Ge2 Pd1 Y1 (Cmcm, No. 63), (001) face, 8.5 Å thick film by r2SCAN => work function Φ 4.04 eV
L12 Pt3Al, Sn replacing Al, 1 out of 8 by HSE06 => average DOS within approximately ±0.4 eV of the Fermi level 0.472 states/eV per atom
Pd4 Sb2 Y1 (P4_2/mnm, No. 136) by PBEsol (remark: without LO-TO splitting) => highest phonon wavenumber at q = 0 (without LO–TO splitting) 222 cm⁻¹
Ir1 La1 Zn1 (P-6m2, No. 187), (11-20) face, 8.6 Å thick film by HSEsol => average DOS within approximately ±0.2 eV of the Fermi level 0.384 states/eV per atom
C1 Mo1 N1 Ti1 (P6_3mc, No. 186), neutral N-site vacancy, 32 atoms per supercell by r2SCAN => avg. 1NN radial relaxation around the defect (+ outward, − inward) 0.093 Å, maximum host-atom displacement 0.144 Å
Hf1 Se1 Te1 (Cm, No. 8), neutral Se-site vacancy (site 3 of 3), 27 atoms per supercell by rVV10 => avg. 1NN radial relaxation around the defect (+ outward, − inward) 0.322 Å, maximum host-atom displacement 0.325 Å
VMnFeAl (F-43m) by PBEsol => elastic Debye temperature θ_D 631.6 K
K3NiO2 (P41212), neutral Ni vacancy, 24-atom cell by HSE06 (remark: doubtful: the run may have ended in a false, metastable or unconverged electronic or spin state) => calculated maximum gap around the Fermi energy 1.431 eV, calculated energy gap between occupied and unoccupied states 0.000 eV, maximum site-projected spin moment 1.203 Bohr magnetons
Ag1 Rb2 S4 Ta1 (Fddd, No. 70), (010) face, 6.8 Å thick film by PET-OMAD-S (machine-learned potential) => surface energy per unit area 0.18 J m⁻²
Pt2 S6 Zr1 (C2/m, No. 12), nanosheet, layer count 1 by vdW-DF3-opt2 => ionization energy 6.20 eV
TiAl6 (C2/m), (100) surface, 9.5 Å film by PBEsol => average DOS within approximately ±0.2 eV of the Fermi level 0.594 states/eV per atom
Ca2Au3Zn4Al (C222), Cd substituting for Zn (site 1 of 3), 1 in 12 by PBEsol => average DOS within approximately ±0.4 eV of the Fermi level 0.420 states/eV per atom
Al1 Cu8, (100)-oriented film, ~8 Å slab cut parallel to {110} of the cubic parent structure, with Co occupying the outermost Cu sites by SOGGA => magnetic moment per atom 0.51 Bohr magnetons per atom
N3 O1 Ti8 (C2/m, No. 12), C replacing N (site 1 of 2), 1 out of 9 by r2SCAN => average DOS within approximately ±0.4 eV of the Fermi level 0.699 states/eV per atom
InS (indium monosulfide) (Pnnm, No. 58), Y replacing In, 1 out of 16 by SOGGA11 (remark: doubtful: it includes the strain energy of another functional's geometry) => substitution energy -3.07 eV
Be1 C1 N2 (I-42d, No. 122), (110) face, 8.1 Å thick film by HSEsol => calculated smallest valence-to-conduction band gap at the same k-point 5.950 eV